DFT results

Crystal	Symmetry	Case	Functional	Bader charge of Hf (mean over 2 atoms 2.7 Å from the defect's centre) [e]	Bader charge of O (one atom 2.8 Å from the defect's centre) [e]	Bader charge of Hf (one atom 2.8 Å from the defect's centre) [e]	Bader charge of Hf (one atom 2.9 Å from the defect's centre) [e]	Bader charge of O (one atom 3.1 Å from the defect's centre) [e]	Bader charge of Hf (one atom 3.2 Å from the defect's centre) [e]
monoclinic HfO2	P21/c	interstitial Cu, charge +1	DFT-r2SCAN	2.62	-1.36	2.65	2.65	-1.36	2.66